DFT results

Compound & Space group & Functional & Result & experiment \\
\hline
V3O8 & Cmmm & DFT-r2SCAN & ρ 3.59 g/cm^3; E_hull (compound itself excluded from the hull) 207 meV/atom; cohesion energy 5.50 eV per atom; density of states at the Fermi energy 0.17 per eV per atom & - \\
Bi2MoO6 & Pca21 & r2SCAN+U & ρ 8.07 g/cm^3; E_hull (compound itself excluded from the hull) -20 meV/atom & density 8.25 g/cm³ (γ, X-ray density, X-ray diffraction) \\
tetragonal Zr₂TiIr₃Bi₃ & I4̄m2 & DFT-r2SCAN & ρ 12.18 g/cm^3; E_hull (compound itself excluded from the hull) 34 meV/atom; cohesion energy 5.62 eV per atom & - \\
cubic YMgNi₂ & Fm3̄m & DFT-r2SCAN & ρ 5.76 g/cm^3; E_hull (compound itself excluded from the hull) 120 meV/atom; cohesion energy 3.97 eV per atom; density of states at the Fermi energy 0.69 per eV per atom & - \\